Calculated properties

## PdNiSi (P-62m), +4.5% uniaxial strain along [0001], other dimensions held
LDA results
density of states within about 0.2 eV of the Fermi energy: 0.273 states/eV per atom

## Ni4GeSi3 (Pm), +1.5% uniaxial strain along [100], other dimensions held
LDA results
density of states within about 0.2 eV of the Fermi energy: 0.266 states/eV per atom
E(ε) − E(0): 2.466 meV per atom
tension-positive uniaxial stress: 4.537 GPa

## Cu$_{2}$CdZnO$_{4}$ (P4/mmm, No. 123)
r²SCAN results
density of states within about 0.2 eV of the Fermi energy: 0.474 states/eV per atom
shear modulus (VRH average): 44.32 GPa
modulus of elasticity (Hill average): 122.8 GPa
C$_{11}$: 216.7 GPa
C$_{12}$: 159.8 GPa
C$_{13}$: 157.9 GPa

## hcp Hf (P63/mmc)
r²SCAN results
density of states within about 0.2 eV of the Fermi energy: 0.667 states/eV per atom
mean Fermi velocity ⟨v$_{F}$⟩: 4.553 10⁵ m/s

## SrCaCu2Bi4 (P4mm)
LDA results
remark: doubtful
density of states within about 0.2 eV of the Fermi energy: 0.428 states/eV per atom

## NbBGe$_{2}$ (R3m, No. 160), at 20 GPa
GGA-PBEsol results
density of states within about 0.2 eV of the Fermi energy: 0.315 states/eV per atom
mean Fermi velocity ⟨v$_{F}$⟩: 6.687 10⁵ m/s

## PtSn$_{4}$ (Ccce, No. 68)
AM05 results
density of states within about 0.2 eV of the Fermi energy: 0.347 states/eV per atom

## Sr$_{2}$TaSnO$_{6}$ (P4/mmm, No. 123)
RPBE results
remark: doubtful
density of states within about 0.2 eV of the Fermi energy: 0.185 states/eV per atom